Computed values

HSE run on LiIn(CN2)2 (space group Pbcn) finished: volume = 12.0 Å³ per atom
RPBE run on MnP-type MoAs (space group Pnma, orthorhombic), (101) facet finished: adsorption energy of O by RPBE = -0.36 eV, adsorption energy of C by RPBE = 2.62 eV, adsorption energy of C less that of O by RPBE = 2.98 eV
r2SCAN+U run on Ti2VO4 (space group P4322) finished: density = 4.42 g/cm³, energy above competing phases = 55 meV/atom
r²SCAN run on Hf2Sn (space group I4/mcm) finished: volume = 22.1 Å³ per atom
r²SCAN run on cubic RuPt15Si8 (space group F-43m, cubic), dilute Ru impurity finished: heat of solution of the dopant = -0.75 eV, heat of solution of the dopant at saturation = -0.32 eV, change of volume by one atom of the dopant = -2.1 Å³, binding energy of the dopant with a vacancy = -0.23 eV
r²SCAN run on orthorhombic Cd3SeS2 (space group Fdd2, orthorhombic) finished: volume = 26.5 Å³ per atom
r²SCAN run on tetragonal LaTi2Rh2 (space group I4/mmm, tetragonal) finished: bulk modulus = 117 GPa
r²SCAN run on orthorhombic Hf3MnN (space group Cmcm, orthorhombic), (011) facet finished: work function = 3.81 eV
r2SCAN+rVV10 run on Sc3SnB (space group Pm-3m) finished: shear modulus = 76 GPa, Young's modulus = 178 GPa
r²SCAN run on orthorhombic Sc4GaS2 (space group Cmcm, orthorhombic) finished: magnetic moment = 0.00 μB per atom
r²SCAN run on Y6WO12 (space group R-3), (0001) surface finished: adsorption energy of NH3 on a metal or metalloid ion = -0.76 eV
r²SCAN run on tetragonal BaLaCo4As4 (space group P4/mmm, tetragonal) (remark: the magnetic order is undecided) finished: magnetic moment = 0.00 μB per atom
an estimate of Ce³⁺'s light (r2SCAN+U ΔSCF and a learned potential's force constants) run on tetragonal NaBa4Al2B8O18Br3 (space group P4_2nm, tetragonal) finished: estimated Stokes shift of Ce³⁺ = 0.18 eV, estimated width of each of Ce³⁺'s two emission bands at 300 K = 172 meV
RPBE run on orthorhombic Ti6Ge5 (space group Ibam, orthorhombic), (010) facet finished: adsorption energy of O by RPBE = -2.24 eV
r²SCAN run on In2Te (space group Fmmm) finished: density = 6.65 g/cm³, energy above competing phases = 98 meV/atom, cohesive energy = 2.58 eV/atom, states at Fermi level = 0.37 per eV per atom; vs expt.: In2Te (phase not stated): density 6.47 g/cm³
r²SCAN run on tetragonal Fe2Zn3 (space group I4/mmm, tetragonal) finished: formation energy = -0.01 eV per atom